DFT results

crystal; symmetry; theory; Sc 3d projected DOS at the Fermi level (states/eV per Sc atom); Cu 3d projected DOS at the Fermi level (states/eV per Cu atom)
ScCu4; I4/m; r2SCAN meta-GGA; 0.64; 0.064